{"compound": "Sb3Se2", "space_group": "C2/m", "method": "r2SCAN+rVV10", "bulk modulus K [GPa]": 46}
{"compound": "Cu2MgIn2S5", "space_group": "Cm", "method": "r2SCAN+rVV10", "maximum M2 (longitudinal acoustic mode) [10⁻¹⁵ s³/kg]": 25.40, "max. Brillouin FOM (n⁷p²/ρv) [10⁻⁹ m² s/kg]": 721.3, "pressure coefficient of the mean refractive index [10⁻³ per GPa]": -13.69, "maximum stress-optic constant C [per TPa]": 32.14}
{"compound": "AgZn2GaS4", "space_group": "I-42m", "method": "Boltzmann equation in r2SCAN+rVV10", "off-diagonal fraction κOD/κL at room temperature (BTE, r2SCAN) [%]": 2.92, "highest-to-lowest directional ratio of lattice thermal conductivity κl at room temperature obtained by solving the BTE with r2SCAN force constants": 1.17, "lowest principal lattice thermal conductivity at room temperature from the phonon Boltzmann equation with r2SCAN force constants [W/mK]": 4.09, "r2SCAN Boltzmann-equation mean phonon linewidth relative to frequency at room temperature [%]": 1.54, "BTE-calculated mean phonon thermal conductivity κph at room temperature using the r²SCAN functional [W/mK]": 4.55}
{"compound": "Ag2Ga2Te3Se", "space_group": "C2", "method": "r2SCAN+rVV10", "atomic volume [Å³ per atom]": 28.6}
{"compound": "AuCu3-type YSn3", "space_group": "Pm-3m", "system": "(111) surface", "method": "r2SCAN", "WF [eV]": 3.94}
{"compound": "AgZn2InS4", "space_group": "I-4", "method": "MPB, on r2SCAN with the gap of HSE06", "minimum pitch between two waveguides at 1550 nm [nm]": 1755}
{"compound": "SrZnFe(PO4)2", "space_group": "P-1", "system": "temperature: 300", "method": "Boltzmann equation in the hybrid HSE06", "average phonon linewidth-to-frequency ratio at room temperature from the Boltzmann transport equation with HSE06 [%]": 3.08, "off-diagonal fraction κOD/κL at room temperature from phonon Boltzmann transport at the HSE06 level [%]": 18.37}
{"compound": "Nb2NiSi2", "space_group": "Immm", "method": "r2SCAN", "bulk modulus K [GPa]": 216}